First-principles data

the gas-phase dissociative ionization e⁻ + SnMe3(SMe) → SnMe3 + SMe⁺ (rearranged) + 2 e⁻ was studied in ωB97M-V//ωB97X-D3(BJ) (remark: not checked against measurements), where its thermochemical threshold energy at 0 K equals 10.94 eV.
Within ωB97M-V//ωB97X-D3(BJ), the gas-phase ion-pair formation e⁻ + ScCp2(SH) → ScCp2⁺ + SH⁻ + e⁻ (remark: not checked against measurements) is found to have a thermochemical threshold energy at 0 K of 6.71 eV.
Within PBE0-D3(BJ)//ωB97X-D3(BJ), the gas-phase dissociative ionization e⁻ + BMe3(OMe2) → BMe3⁺ + Me2O + 2 e⁻ (remark: not checked against measurements) is found to have a thermochemical threshold energy at 0 K of 9.73 eV.
the gas-phase dissociative ionization e⁻ + WCl5(OtBu) → WCl5 + OtBu⁺ (rearranged) + 2 e⁻ was studied in r2SCAN-D4//ωB97X-D3(BJ) (remark: not checked against measurements), where its thermochemical threshold energy at 0 K equals 9.06 eV.
Within CCSD(T)//ωB97X-D3(BJ), the gas-phase dissociative electron attachment e⁻ + Mg(NEt2)(OH) → Mg(OH) + NEt2⁻ (remark: not checked against measurements) is found to have a thermochemical threshold energy at 0 K of 2.36 eV.
Within B2GP-PLYP-D3(BJ)//ωB97X-D3(BJ), the gas-phase dissociative ionization e⁻ + AsMe2(NHtBu) → AsMe(NHtBu)⁺ + CH3 + 2 e⁻ (remark: not checked against measurements) is found to have a thermochemical threshold energy at 0 K of 8.77 eV.
the gas-phase reaction ScCl$_3$(pyridine) + e⁻ → ScCl$_2$(pyridine)⁺ + Cl⁻ + e⁻ (py: pyridine) was studied in B2GP-PLYP-D3(BJ)//ωB97X-D3(BJ) (remark: not checked against measurements), where its thermochemical threshold energy at 0 K equals 7.52 eV.
Within ωB97M-V//ωB97X-D3(BJ), the gas-phase dissociative electron attachment e⁻ + WF5(NiPr2) → WF4(NiPr2)⁻ + F (remark: not checked against measurements) is found to have a thermochemical threshold energy at 0 K of 2.77 eV.
the gas-phase dissociative ionization e⁻ + PCl2(SMe) → PCl2 + SMe⁺ (rearranged) + 2 e⁻ was studied in CCSD(T)//ωB97X-D3(BJ) (remark: not checked against measurements), where its thermochemical threshold energy at 0 K equals 10.53 eV.
Within ωB97M-V//ωB97X-D3(BJ), dissociative ionization of gas-phase SeCl(NiPr$_2$) by electron impact to give Se(NiPr$_2$)⁺ + Cl + 2e⁻ (remark: not checked against measurements) is found to have a thermochemical threshold energy at 0 K of 9.86 eV.
Within ωB97M-V//ωB97X-D3(BJ), the gas-phase ion-pair formation e⁻ + GaMe3(py) → GaMe3⁻ + pyridine⁺ + e⁻ (py: pyridine) (remark: not checked against measurements) is found to have a thermochemical threshold energy at 0 K of 10.08 eV.
Within r2SCAN-D4//ωB97X-D3(BJ), the gas-phase dissociative ionization e⁻ + LaPhCl2 → LaPhCl⁺ + Cl + 2 e⁻ (remark: not checked against measurements) is found to have a thermochemical threshold energy at 0 K of 10.56 eV.
Within r2SCAN-D4//ωB97X-D3(BJ), the gas-phase dissociative electron attachment e⁻ + PH2(NiPr2) → PH2⁻ + NiPr2 (remark: not checked against measurements) is found to have a thermochemical threshold energy at 0 K of 1.26 eV.
the gas-phase dissociative ionization e⁻ + Y(iPr-fmd)3 → Y(iPr-fmd)2 + iPr-fmd⁺ (rearranged) + 2 e⁻ (iPr-fmd: N,N'-diisopropylformamidinato) was studied in r2SCAN-D4//ωB97X-D3(BJ) (remark: not checked against measurements), where its thermochemical threshold energy at 0 K equals 10.77 eV.
the gas-phase ion-pair formation e⁻ + Ge(NMe2) → Ge⁻ + NMe2⁺ (rearranged) + e⁻ was studied in PBE0-D3(BJ)//ωB97X-D3(BJ) (remark: not checked against measurements), where its thermochemical threshold energy at 0 K equals 7.71 eV.
Within B2GP-PLYP-D3(BJ)//ωB97X-D3(BJ), the gas-phase dissociative electron attachment e⁻ + ZrH(iPr)3 → Zr(iPr)3 + H⁻ (remark: not checked against measurements) is found to have a thermochemical threshold energy at 0 K of 2.74 eV.
the gas-phase dissociative electron attachment e⁻ + WCl5(OtBu) → WCl5 + OtBu⁻ was studied in r2SCAN-D4//ωB97X-D3(BJ) (remark: not checked against measurements), where its thermochemical threshold energy at 0 K equals 1.43 eV.
the gas-phase dissociative ionization e⁻ + MnCp(CO)(PF3) → Mn(CO)(PF3) + Cp⁺ + 2 e⁻ was studied in PBE0-D3(BJ)//ωB97X-D3(BJ) (remark: not checked against measurements; a ground state's spin is unsure), where its thermochemical threshold energy at 0 K equals 11.85 eV.
the gas-phase dissociative electron attachment e⁻ + V(tBu)Cl3 → V(tBu)Cl2⁻ (rearranged) + Cl was studied in r2SCAN-D4//ωB97X-D3(BJ) (remark: not checked against measurements), where its thermochemical threshold energy at 0 K equals 1.98 eV.
the gas-phase dissociative ionization e⁻ + YCl3(OMe2) → YCl3⁺ + Me2O + 2 e⁻ was studied in CCSD(T)//ωB97X-D3(BJ) (remark: not checked against measurements), where its thermochemical threshold energy at 0 K equals 12.21 eV.
the gas-phase ion-pair formation e⁻ + ZrH(NHMe)3 → ZrH(NHMe)2⁺ + NHMe⁻ + e⁻ was studied in CCSD(T)//ωB97X-D3(BJ) (remark: not checked against measurements), where its thermochemical threshold energy at 0 K equals 9.67 eV.
Within B2GP-PLYP-D3(BJ)//ωB97X-D3(BJ), the gas-phase dissociative electron attachment e⁻ + AsCl2(hmds) → AsCl(hmds)⁻ + Cl (hmds: bis(trimethylsilyl)amido) (remark: not checked against measurements) is found to have a thermochemical threshold energy at 0 K of 1.65 eV.
the gas-phase dissociative electron attachment e⁻ + PCl2(NiPr2) → PCl(NiPr2) + Cl⁻ was studied in ωB97M-V//ωB97X-D3(BJ) (remark: not checked against measurements), where its thermochemical threshold energy at 0 K equals 0.00 eV.
the gas-phase dissociative ionization e⁻ + SbCl2(OiPr) → SbCl2⁺ + OiPr + 2 e⁻ was studied in ωB97M-V//ωB97X-D3(BJ) (remark: not checked against measurements), where its thermochemical threshold energy at 0 K equals 11.50 eV.
Within ωB97M-V//ωB97X-D3(BJ), the gas-phase dissociative electron attachment e⁻ + CrCpF → CrF⁻ + Cp (remark: not checked against measurements) is found to have a thermochemical threshold energy at 0 K of 2.30 eV.
Within CCSD(T)//ωB97X-D3(BJ), dissociative ionization of gas-phase TeCl(NiPr$_2$) by electron impact to give Te(NiPr$_2$)⁺ + Cl + 2e⁻ (remark: not checked against measurements; a ground state's spin is unsure) is found to have a thermochemical threshold energy at 0 K of 9.79 eV.
Within CCSD(T)//ωB97X-D3(BJ), the gas-phase dissociative ionization AlBr$_3$(py) + e⁻ → AlBr$_3$ + C5H5N⁺ + 2 e⁻ (py: pyridine) (remark: not checked against measurements) is found to have a thermochemical threshold energy at 0 K of 10.93 eV.
the gas-phase dissociative electron attachment e⁻ + Cu(acac)(NH3) → Cu(NH3)⁻ (as loosely held pieces) + acac (acac: acetylacetonato) was studied in ωB97M-V//ωB97X-D3(BJ) (remark: not checked against measurements), where its thermochemical threshold energy at 0 K equals 3.24 eV.
the gas-phase dissociative ionization e⁻ + Si(NMe2)(OEt) → Si(OEt) + NMe2⁺ (rearranged) + 2 e⁻ was studied in CCSD(T)//ωB97X-D3(BJ) (remark: not checked against measurements), where its thermochemical threshold energy at 0 K equals 9.75 eV.
the electron-induced ion-pair dissociation of gaseous MoO$_2$Cl$_2$(AsH$_3$) into AsH$_3$⁺ and MoO$_2$Cl$_2$⁻ was studied in CCSD(T)//ωB97X-D3(BJ) (remark: not checked against measurements; some of this molecule's thresholds have a large triples correction), where its thermochemical threshold energy at 0 K equals 7.20 eV.
the gas-phase dissociative electron attachment e⁻ + NbHEt4 → NbHEt3 + C2H5⁻ was studied in ωB97M-V//ωB97X-D3(BJ) (remark: not checked against measurements), where its thermochemical threshold energy at 0 K equals 2.10 eV.
Within PBE0-D3(BJ)//ωB97X-D3(BJ), the gas-phase ion-pair formation e⁻ + As(NH2)(OtBu)2 → As(OtBu)2⁺ + NH2⁻ + e⁻ (remark: not checked against measurements) is found to have a thermochemical threshold energy at 0 K of 8.86 eV.